DFT results

alpha-cristobalite GeO2 by r2SCAN meta-GGA -> calculated direct gap E_g,dir 3.715 eV; vs measured: GeO2 (rutile, P42/mnm): band gap 4.68 eV
KSrCO3F in P-6m2, +3% uniaxial strain along [0001] by DFT (PBEsol) -> static dielectric constant ε_0 11.9
InSe in P63/mmc, #194 by r²SCAN+D3(BJ) -> density of states at the Fermi energy 0.290 states/eV per atom, mean Fermi velocity ⟨v_F⟩ 8.317 10⁵ m/s
WCrN2 in P3m1 by DFT (PBEsol) (remark: doubtful) -> atomic volume 9.1 Å³/atom
HfZr2NbO8 in R-3m by DFT (PBEsol) -> E_form -3.27 eV/atom
MgZnSe2 in P3m1, +1.6% biaxial strain in the (0001) plane by PET-MAD-S 1.6 (machine-learned potential) -> wavenumber of the lowest-lying optical phonon at the Brillouin zone centre (negative if imaginary) 58.15 1/cm
WNb in Imma by DFT (PBE) -> crystal density 13.53 g/cm³, mean nearest-neighbour distance 2.777 Å, lattice parameter a 3.230 Å, b-axis lattice constant 4.576 Å, lattice parameter c 9.196 Å, mean distance d_avg of the 8 nearest atoms from the Nb site 2.818 Å
zinc-blende BP in F-43m by r2SCAN meta-GGA -> static dielectric constant ε_0 8.8; vs measured: static permittivity 11 (cubic, 298 K)